orthorhombic Li$_2$SiS$_3$ (Cmc2$_1$, no. 36) by r²SCAN -> largest principal value of the r2SCAN BTE lattice thermal conductivity tensor at 300 K 7.41 W/(m·K)
monoclinic Sc$_5$Rh (C2/m, no. 12), (101) face by r²SCAN -> surface formation energy 1.17 J m⁻²
TiGeO4 (Cmmm), temperature: 300, grain: 20 by Boltzmann equation in PET-MAD, on a structure that the potential relaxed and DFT didn't -> proportion of lattice thermal conductivity due to interband phonon tunnelling at 300 K (Boltzmann transport, machine-learned interatomic potential) 2.77 %, proportion of heat-carrying phonon scattering due to 4-phonon interactions at 300 K (Peierls-Boltzmann equation, machine-learning force field) 7.5 %, MLIP-BTE mean free path Λ$_{50}$ at 50% thermal conductivity accumulation at 300 K 22.4 nm, κ$_{lat}$ (a axis, 300 K, MLIP-BTE) 14.48 W/(m·K), b-axis lattice thermal conductivity at 300 K (machine-learned interatomic potential, phonon BTE) 16.54 W/(m·K), MLIP-based BTE lattice thermal conductivity along c at 300 K 25.10 W/(m·K)
SrHfSb2 (R-3m) by r²SCAN+rVV10 -> photon-energy span of the hyperbolic band 0.00 eV, chroma 13, perceptual lightness L* 66, CIELAB red–green component 12, CIE 1976 colour parameter b* 4, smallest principal plasma frequency ħω_p 1.93 eV
monoclinic Co$_3$Sn$_4$ (C2/m, no. 12), (001) face by r²SCAN -> surface formation energy 1.07 J m⁻²
In4AsTe3 (I4/mmm) by r²SCAN+rVV10 -> ΔH$_f$ -0.33 eV atom⁻¹
triclinic CuV$_2$O$_6$ (P$\bar{1}$, no. 2), gap: HSE06, wavelength: 193, period: 100, width: 30, height: 150 by an index that was given by hand (remark: with an index that was given by hand) -> wire-grid PER at 193 nm 36.0 dB, wire-grid transmission for the passed polarisation at 193 nm 24 %, n$_{film}$(193 nm) 2.51, film extinction coefficient at 193 nm 1.38
manganese tungsten oxide (MnWO₄) (P2/c) by r²SCAN -> net magnetic moment μ 0.00 μB per atom